Computed values

At the PET-OMat-S+D3(BJ) (machine-learned potential) level, In4Te2SeS in P3m1, no. 156 (+1% uniaxial strain along [11-20]) shows an energy difference ΔE with respect to the unstrained lattice of 0.449 meV/atom and a uniaxial stress (tension positive) of 0.457 GPa.
According to PBEsol, HgGa2S4 in Ama2, no. 40 (+2.4% biaxial strain in the (001) plane) has an energy difference ΔE with respect to the unstrained lattice of 3.078 meV/atom and an average of the two in-plane principal stresses (tension taken as positive) of 0.953 GPa.
According to PBEsol, InAlO3 in R3c, no. 161 (+1.5% biaxial strain in the (0001) plane) has an energy difference ΔE with respect to the unstrained lattice of 6.147 meV/atom and an average of the two in-plane principal stresses (tension taken as positive) of 6.612 GPa.
According to optB88-vdW, NbW3Se6Te2 in Pm, no. 6 (-0.8% uniaxial strain along [010]) has an energy difference ΔE with respect to the unstrained lattice of 0.690 meV/atom and a uniaxial stress (tension positive) of -1.159 GPa.
At the SevenNet-l3i5 (machine-learned potential) level, rock-salt ZrN in Fm-3m, no. 225 (-2.4% uniaxial strain along [110], other dimensions held) shows an energy difference ΔE with respect to the unstrained lattice of 9.166 meV/atom and a uniaxial stress (tension positive) of -10.25 GPa.
According to CHGNet 0.3.0 (machine-learned potential), cubic LuH2 (+1% biaxial strain in the (111) plane, other dimensions held) has an energy difference ΔE with respect to the unstrained lattice of 1.211 meV/atom and an average of the two in-plane principal stresses (tension taken as positive) of 1.668 GPa.
According to MACE-MPA-0 (machine-learned potential), RuCo4Cu in C2/m, no. 12 (+1.2% uniaxial strain along [100]) has an energy difference ΔE with respect to the unstrained lattice of 1.461 meV/atom and a uniaxial stress (tension positive) of 3.310 GPa.
At the EAM (force field) level, Ag4CuAl5 in P-6m2 (+2.25% shear strain between [11-20] and [0001]) (remark: doubtful: it relaxed to a cell whose proportions differ from the given one's by over 8%) shows an energy difference ΔE with respect to the unstrained lattice of 0.558 meV/atom and a shear stress τ of 0.479 GPa.
At the GFN1-xTB (tight binding) level, Ti4V3N7 in C2/m (+2% uniaxial strain along [100], other dimensions held) shows an energy difference ΔE with respect to the unstrained lattice of 3.578 meV/atom and a uniaxial stress (tension positive) of 6.472 GPa.
At the BLYP level, PtPdSi in F-43m, no. 216 (+3% biaxial strain in the (001) plane) (remark: doubtful) shows an energy difference ΔE with respect to the unstrained lattice of 11.74 meV/atom.
At the optB86b-vdW+U level, rhombohedral BaTiO3 (+1.6% biaxial strain in the (0001) plane, other dimensions held) (remark: doubtful) shows an energy difference ΔE with respect to the unstrained lattice of 7.750 meV/atom and an average of the two in-plane principal stresses (tension taken as positive) of 6.164 GPa.
At the PBEsol level, Al3GaP4 in Cm, no. 8 (+3.6% uniaxial strain along [010]) shows an energy difference ΔE with respect to the unstrained lattice of 9.777 meV/atom and a uniaxial stress (tension positive) of 4.247 GPa.
At the PET-OMat-S (machine-learned potential) level, YGa2AlN4 in Pm, no. 6 (-1.6% uniaxial strain along [100]) shows an energy difference ΔE with respect to the unstrained lattice of 1.869 meV/atom and a uniaxial stress (tension positive) of -2.835 GPa.
According to SevenNet-0 (machine-learned potential), B2 NiGa in Pm-3m, no. 221 (-2% biaxial strain in the (110) plane) has an energy difference ΔE with respect to the unstrained lattice of 5.901 meV/atom and an average of the two in-plane principal stresses (tension taken as positive) of -4.097 GPa.
At the PBEsol level, RuNi2Si6 in P-3m1, no. 164 (+0.8% biaxial strain in the (0001) plane) (remark: doubtful) shows an energy difference ΔE with respect to the unstrained lattice of 1.421 meV/atom.
At the MACE-MPA-0 (machine-learned potential) level, GeSi2 in I-4m2, no. 119 (-0.5% biaxial strain in the (001) plane) shows an energy difference ΔE with respect to the unstrained lattice of 0.403 meV/atom and an average of the two in-plane principal stresses (tension taken as positive) of -0.603 GPa.
According to rev-vdW-DF2, Pt3Se4Te2 in P3m1 (+2% biaxial strain in the (0001) plane) (remark: doubtful) has an energy difference ΔE with respect to the unstrained lattice of 8.566 meV/atom.
According to PBE, t-ZrO2 (+1% uniaxial strain along [110], other dimensions held) has an energy difference ΔE with respect to the unstrained lattice of 1.511 meV/atom and a uniaxial stress (tension positive) of 4.162 GPa.
At the PET-OMAD-S (machine-learned potential) level, RuVO4 in P21/c, no. 14 (+2% biaxial strain in the (001) plane, other dimensions held) shows an energy difference ΔE with respect to the unstrained lattice of 13.97 meV/atom and an average of the two in-plane principal stresses (tension taken as positive) of 11.90 GPa.
At the PBE+D3(BJ) level, Ga2SeS in P3m1, no. 156 (+1% uniaxial strain along [1-100]) shows an energy difference ΔE with respect to the unstrained lattice of 0.571 meV/atom and a uniaxial stress (tension positive) of 0.904 GPa.
According to PBEsol, Ag2InGaSe4 in I-4 (+2.4% biaxial strain in the (110) plane) has an energy difference ΔE with respect to the unstrained lattice of 7.483 meV/atom and an average of the two in-plane principal stresses (tension taken as positive) of 2.000 GPa.
According to r2SCAN, cubic AlF3 (+1% biaxial strain in the (001) plane) has an energy difference ΔE with respect to the unstrained lattice of 2.034 meV/atom and an average of the two in-plane principal stresses (tension taken as positive) of 3.463 GPa.
At the r2SCAN level, Ge3Si in P3m1, no. 156 (+2.4% biaxial strain in the (0001) plane) (remark: doubtful) shows an energy difference ΔE with respect to the unstrained lattice of 14.75 meV/atom.
At the SevenNet-0 (machine-learned potential) level, MgHf2O5 in Cmcm (+0.5% biaxial strain in the (010) plane) shows an energy difference ΔE with respect to the unstrained lattice of 0.508 meV/atom and an average of the two in-plane principal stresses (tension taken as positive) of 1.200 GPa.
At the PBE+D3(BJ) level, Mo4S5Se3 in Pm, no. 6 (-1.6% biaxial strain in the (001) plane) shows an energy difference ΔE with respect to the unstrained lattice of 8.060 meV/atom and an average of the two in-plane principal stresses (tension taken as positive) of -4.340 GPa.
According to SevenNet-l3i5 (machine-learned potential), CrMoN2 in P-3m1, no. 164 (-2% biaxial strain in the (10-10) plane) has an energy difference ΔE with respect to the unstrained lattice of 12.07 meV/atom and an average of the two in-plane principal stresses (tension taken as positive) of -10.04 GPa.
According to PBEsol, K2ClBr in R-3m, no. 166 (+2.25% biaxial strain in the (0001) plane) has an energy difference ΔE with respect to the unstrained lattice of 1.647 meV/atom and an average of the two in-plane principal stresses (tension taken as positive) of 0.503 GPa.
According to PET-OMAD-S (machine-learned potential), ZnSnO3 in R32 (+2.4% biaxial strain in the (0001) plane, other dimensions held) has an energy difference ΔE with respect to the unstrained lattice of 15.98 meV/atom and an average of the two in-plane principal stresses (tension taken as positive) of 8.872 GPa.
According to PET-OMat-S (machine-learned potential), ReMn2Cu3Al6 in C2/m, no. 12 (+1.5% uniaxial strain along [001]) has an energy difference ΔE with respect to the unstrained lattice of 0.839 meV/atom and a uniaxial stress (tension positive) of 1.396 GPa.
According to PBE, PbCdTe2 in R-3m (+0.5% biaxial strain in the (0001) plane) has an energy difference ΔE with respect to the unstrained lattice of 0.254 meV/atom and an average of the two in-plane principal stresses (tension taken as positive) of 0.307 GPa.
According to MACE-MPA-0 (machine-learned potential), PtNiGe2 in Pmc21, no. 26 (+3.6% biaxial strain in the (001) plane, other dimensions held) has an energy difference ΔE with respect to the unstrained lattice of 27.40 meV/atom and an average of the two in-plane principal stresses (tension taken as positive) of 7.055 GPa.
According to PBEsol, CoAgCu2Al6 in P3m1, no. 156 (-0.8% uniaxial strain along [0001]) (remark: doubtful) has an energy difference ΔE with respect to the unstrained lattice of 0.734 meV/atom.